Simulation summary

At the r2SCAN+rVV10 shifted to the HSE06 gap level, Y3ScSe6 (R-3) shows a refractive index extrapolated to infinite wavelength of 2.52, an electronic part of the relative permittivity (εel) of 6.37, an index of refraction at 589 nm of 2.72, a static electronic birefringence of 0.044, a birefringence (λ = 589 nm) of 0.048 and a νd of 9.1. At the r2SCAN+rVV10 shifted to the HSE06 gap level, C8H7N5O2 (P-1) shows a refractive index extrapolated to infinite wavelength of 1.84, an electronic part of the relative permittivity (εel) of 3.40, an index of refraction at 589 nm of 1.94, a static electronic birefringence of 0.611, a birefringence (λ = 589 nm) of 0.763 and a νd of 10. At the r2SCAN+rVV10 shifted to the HSE06 gap level, IrI3 (R-3) shows a refractive index extrapolated to infinite wavelength of 2.68, an electronic part of the relative permittivity (εel) of 7.20, an index of refraction at 589 nm of 3.04, a static electronic birefringence of 0.188, a birefringence (λ = 589 nm) of 0.257 and a lowest photon energy with direct absorption coefficient α_dir ≥ 1 μm⁻¹ of 2.44 eV. According to r2SCAN+U shifted to the HSE06 gap, KCr3O5 (C2/m) has a refractive index extrapolated to infinite wavelength of 2.05, an electronic part of the relative permittivity (εel) of 4.20, an index of refraction at 589 nm of 2.10, a static electronic birefringence of 0.083, a birefringence (λ = 589 nm) of 0.091 and a νd of 29.